Simulation summary

Compound, System, Method, Remark, Total energy with respect to the polar structure [meV per 4-atom cell]
"an SnS-type monolayer of SiGeSe2 (Si and Se above, Ge and Se below)", "in a form with the polar displacement turned along the zigzag axis, on the polar form's lattice", r2SCAN+rVV10, "not checked against measurements; the gap closes away from the polar form, so it's sensitive to the k-mesh", 872.02
monolayer of SnSe isostructural with SnS, "at +4% strain along the armchair axis with the other axis held, in a form that is relaxed from a start with the two planes slid opposite ways, and the metals close together between the chalcogens, on the polar form's lattice", DFT-PBEsol, not checked against measurements, 241.65